Formula & Space group & System & Method & Remark & Result \\
\hline
SnZn$_2$GeN$_4$ & Pmn2$_1$ & holes & r2SCAN + spin-orbit coupling & The undoped crystal's own electrons and holes change the coefficient by 10 μV/K or more up to 10¹⁸ per cm³ at 900 K, and the second set's often at heavier doping and lower temperature too. Those values hang on the gap, and on giving electrons and holes the same relaxation time. r2SCAN usually makes a gap too narrow. HSE06 gives these bands a gap of 1.94 eV & maximum S²σ/τ at 300 K for abs(S) ≥ 100 μV/K 6.2 ×10¹⁰ W/(m K² s) \\
GaZr$_2$Ge$_3$ & Amm2 & - & r²SCAN & - & relative increase in electrical resistivity with temperature at 300 K 0.37 % per K; electrical resistivity at 77 K 2.9 μΩ-cm; 8 nm wire resistivity at 300 K along the best of three axes 28 μΩ-cm; current-weighted MFP at 300 K 11 nm; transport relaxation time τ$_{tr}$ (Drude model, 300 K) 15 fs; κ$_{el}$ at 300 K from the Wiedemann–Franz relation 35 W/mK \\